r²SCAN gives ScVCl6 (space group P-31m) a magnetic moment of 0.25 μB/atom.
PBE gives ScAlGa2O6 (space group R3) (remark: doubtful: it includes the strain energy of another functional's geometry) a formation energy of -2.48 eV/atom.
PBEsol gives SnCu (space group R-3m) (at the lattice parameters of AlCu) a density of states within about 0.2 eV of the Fermi level of 0.273 states/eV per atom.
PBEsol predicts that Ba2AlTaO6 (barium aluminum tantalate) (space group P4/mmm) (remark: doubtful) has a hole mass (harmonic mean over directions) of 1.317 m_e.
r²SCAN gives MgS (magnesium sulphide) (space group P6_3mc) a computed smallest direct gap of 4.090 eV.
PBEsol gives TiNb2N3 (space group I4/mmm) a lattice constant a of 3.063 Å, a lattice constant c of 12.96 Å, a density of 7.534 g/cm³ and a mean distance to the nearest neighbour of 2.131 Å.
PBE gives InGa (space group Pm-3m) (remark: doubtful) a mean Fermi velocity of 13.90 10⁵ m/s.
r²SCAN gives NbWTi2O8 (space group Imm2) (remark: doubtful: it includes the strain energy of another functional's geometry) a formation energy of -2.79 eV/atom.
PBE+D3(BJ) predicts that SnSSe (space group R3m) has a density of states within about 0.2 eV of the Fermi level of 0.324 states/eV per atom and a mean Fermi velocity of 5.602 10⁵ m/s.
rev-vdW-DF2 gives VSnS2Se2 (space group P3m1) (+1.6% equibiaxial strain in (0001)) a magnetic moment of 0.17 μB/atom.
HSE06@PBE gives Pb2SnHfO6 (space group R3m) (uniaxial strain ε = -4.5% along [11-20]) (remark: doubtful: the step to a band edge, which was taken from another method's bands, may not hold here) a computed band gap of 4.34 eV.
r²SCAN predicts that CoNi2OF4 (space group Cmc2_1) has a magnetic moment of 0.38 μB/atom.
HSE06@PBE predicts that InNbO2S2 (space group P2_1) (biaxially strained by +1.6% in the (001) plane, cell otherwise fixed) has a computed band gap of 2.70 eV.
PBE predicts that hcp aluminum has a bulk modulus of 75 GPa. Experimentally, Al (Fm-3m) has a bulk modulus of 70 GPa (typical value).
r²SCAN gives NaLiFeO2 (space group Cmc2_1) a magnetic moment of 0.80 μB/atom.
LDA predicts that Cr (chromium metal) (space group Fm-3m) (remark: doubtful: the cell is unstable against strain in DFT) has an elastic constant C11 of 51.71 GPa, an elastic constant C12 of 395.7 GPa and an elastic constant C44 of -86.23 GPa.
PBE gives In2Ga2AlN5 (space group C222_1) (uniaxial strain ε = -1% along [010]) an energy relative to the unstrained cell of 0.544 meV/atom and a uniaxial stress, positive in tension of -1.256 GPa.
PBEsol predicts that Nb8C3N5 (space group Amm2) (uniaxial strain ε = +2.25% along [010]) has a computed band gap of 0.00 eV.
rev-vdW-DF2 gives LaYO3 (lanthanum yttrium oxide) (space group P3m1) a volume of 14.9 Å³/atom.
PW91 predicts that InAlAsSb (space group Pmm2) has a lowest optical phonon at the zone centre (negative if imaginary) of 55.73 cm⁻¹.
LAK predicts that Cu2InGaO4 (space group C2/m) (uniaxial strain ε = +2% along [001]) has an electron effective mass of 0.49 m_e.
r²SCAN+SOC gives a 2D form of WS2 (tungsten disulphide) a computed band gap of 1.66 eV.
LDA predicts that Cr5B2Si (space group I4/mcm) (remark: doubtful: it includes the strain energy of another functional's geometry) has a formation energy of -0.42 eV/atom.
PBEsol predicts that a sheet of GeS (+0.8% uniaxial strain in its plane, at right angles to a shortest lattice vector) has an electron effective mass of 0.18 m_e.
PET-MAD-S 1.6+D3(BJ) (machine-learned potential) predicts that Y2ScInN4 (space group R-3m) (+2% equibiaxial strain in (10-10)) has a volume of 13.5 Å³/atom.
rigid-ion Morse (force field) gives Ge2Si3O10 (space group C2) a volume of 23.8 Å³/atom.
GFN1-xTB (tight binding) predicts that Ti2CN (space group P3m1) (uniaxial strain ∥ [0001]: +2.4%, transverse dimensions constant) has an energy relative to the unstrained cell of 7.608 meV/atom and a uniaxial stress, positive in tension of 9.405 GPa.
PBE+SOC predicts that InAlTe3 (space group P6_3/mmc) (remark: doubtful) has a density of states within about 0.2 eV of the Fermi level of 0.126 states/eV per atom.
WC predicts that AuNiO2 (space group P-4m2) (uniaxial strain ∥ [110]: +3.6%, transverse dimensions constant) has a density of states within about 0.2 eV of the Fermi level of 0.710 states/eV per atom.
PBEsol gives B2AsPO8 (space group I-4) a formation energy of -2.03 eV/atom.
PBEsol gives ScIn4Al3N8 (space group Pm) a hole mass (harmonic mean over directions) of 0.592 m_e.
SCAN predicts that VMoGeSi3 (space group Amm2) has a density of states within about 0.2 eV of the Fermi level of 0.340 states/eV per atom.